DFT results

Formula & Symmetry & Case & Theory & Remark & Total spin magnetic moment of the cell [μB] & Maximum spin magnetic moment on a single atom [μB] \\
\hline
Al$_{3}$B$_{2}$In$_{3}$N$_{8}$ & Cmm2 & neutral aluminum vacancy (site 2 of 2), 32-atom host supercell & GGA-PBEsol & doubtful: the moment doesn't fit the electron count, so bands are partly filled on this k-mesh & 2.785 & 0.368 \\